{"compound": "V4Ni", "space_group": "Fmmm", "system": "at 12 GPa", "method": "MACE-MPA-0 (machine-learned potential)", "mean atomic volume [Å³/atom]": 12.2}
{"compound": "tetragonal CrO8SiY2", "space_group": "I-4", "method": "PBEsol", "mean atomic volume [Å³/atom]": 11.2}
{"compound": "YbNbO4", "space_group": "I41/amd", "method": "PBEsol", "mean atomic volume [Å³/atom]": 13.8}
{"compound": "tetragonal ScSn6Y", "space_group": "P4/mmm", "method": "r2SCAN", "mean atomic volume [Å³/atom]": 25.2}
{"compound": "rhombohedral Mn2MoNiO6", "space_group": "R3", "system": "under an applied pressure of 6 GPa", "method": "PBEsol", "remark": "doubtful", "mean atomic volume [Å³/atom]": 9.3}
{"compound": "tetragonal Cd4SeSnTe4", "space_group": "I4/mmm", "method": "PBEsol", "mean atomic volume [Å³/atom]": 26.8}
{"compound": "ZrTiCo2", "space_group": "P42/mmc", "method": "PBEsol", "mean atomic volume [Å³/atom]": 14.0}
{"compound": "monoclinic C4H9P7", "space_group": "P21/m", "method": "rVV10", "mean atomic volume [Å³/atom]": 14.2}
{"compound": "Sr2Zn4Ga3Sn", "space_group": "P-4m2", "system": "+2.4% biaxial strain in the (110) plane", "method": "PBEsol", "mean atomic volume [Å³/atom]": 21.4}
{"compound": "tetragonal Mg2Pt4Si3Ta", "space_group": "P-4m2", "method": "PBEsol", "mean atomic volume [Å³/atom]": 16.7}
{"compound": "C14H14N4Se6", "space_group": "P-1", "method": "rVV10", "mean atomic volume [Å³/atom]": 11.5}
{"compound": "triclinic NbS12Sn2Ta3", "space_group": "P1", "method": "MACE-MPA-0 (machine-learned potential)", "mean atomic volume [Å³/atom]": 23.9}